Calculations on a (001)-oriented NbPtGe surface (Pnma, No. 62) (7.5 Å thick) with PET-OMat-S (machine-learned potential) yield an E$_{surf}$ of 1.7 J/m².

With HSE06, we obtain for the (110) surface of Cu2HfSe2Te (C2/m) (3.8 Å film) an E$_{surf}$ of 0.3 J/m².

Calculations on a (010)-oriented Y$_5$HfP$_6$ surface (C2/m, No. 12) (17.6 Å thick) with HSE06 (remark: doubtful: it includes the strain energy of another functional's geometry) yield an E$_{surf}$ of 1.5 J/m².

With MACE-MPA-0 (machine-learned potential), we obtain for a (110)-oriented L21 MnCu$_2$Al surface (8.3 Å thick) an E$_{surf}$ of 1.5 J/m².